{"formula": "Sr2FeMoO6", "sg": "Fm-3m", "xc": "DFT (r2SCAN)", "shear modulus G [GPa]": 89, "Young's modulus E [GPa]": 229}
{"formula": "tetragonal In2S3 (indium(III) sulfide)", "sg": "I4_1/amd", "xc": "r²SCAN+rVV10", "shear modulus G [GPa]": 23, "Young's modulus E [GPa]": 60}
{"formula": "orthorhombic GaVO4 (gallium vanadate)", "sg": "Cmcm", "xc": "r²SCAN+U", "shear modulus G [GPa]": 63, "Young's modulus E [GPa]": 160}
{"formula": "trigonal Mg3Ga8As10", "sg": "P3m1", "xc": "DFT (r2SCAN)", "shear modulus G [GPa]": 39, "Young's modulus E [GPa]": 98}
{"formula": "tetragonal Ta2V4O15", "sg": "P4/n", "xc": "DFT (r2SCAN)", "shear modulus G [GPa]": 45, "Young's modulus E [GPa]": 102}
{"formula": "hexagonal TiW2C3", "sg": "P6_3/mmc", "xc": "DFT (PBEsol)", "shear modulus G [GPa]": 255, "Young's modulus E [GPa]": 619}
{"formula": "monoclinic Mn2AuTe6", "sg": "P2_1/c", "xc": "DFT (r2SCAN)", "shear modulus G [GPa]": 20, "Young's modulus E [GPa]": 53}
{"formula": "trigonal Ti3Au4N2", "sg": "P-3m1", "xc": "DFT (r2SCAN)", "shear modulus G [GPa]": 57, "Young's modulus E [GPa]": 153}
{"formula": "triclinic Sc6HfNb5O24", "sg": "P-1", "xc": "DFT (r2SCAN)", "shear modulus G [GPa]": 63, "Young's modulus E [GPa]": 170}
{"formula": "triclinic GdHf6TaO16", "sg": "P1", "xc": "DFT (r2SCAN)", "shear modulus G [GPa]": 75, "Young's modulus E [GPa]": 192}
{"formula": "trigonal HfSi2N4", "sg": "P-3m1", "xc": "DFT (r2SCAN)", "shear modulus G [GPa]": 83, "Young's modulus E [GPa]": 196}
{"formula": "tetragonal BaIrGeO", "sg": "P4/nmm", "xc": "r²SCAN+rVV10", "shear modulus G [GPa]": 56, "Young's modulus E [GPa]": 146}